Computed values

cubic Al4 Pt1 Rh3 [Im-3m, No. 229]
functional: SOGGA
remark: doubtful: the cell and its end members may not have kept one structure
enthalpy of mixing ΔH_mix from the Pm-3m end members RhAl and PtAl: 17.14 meV/atom

tetragonal Al2 Pt1 Rh1 [P4/mmm, No. 123]
functional: sX-LDA
remark: doubtful: it includes the strain energy of another functional's geometry
enthalpy of mixing ΔH_mix from the Pm-3m end members RhAl and PtAl: 16.01 meV/atom

cubic Al4 Pt3 Rh1 [Im-3m, No. 229]
functional: RPA@r²SCAN
remark: doubtful: the cell and its end members may not have kept one structure
enthalpy of mixing ΔH_mix from the Pm-3m end members RhAl and PtAl: 23.02 meV/atom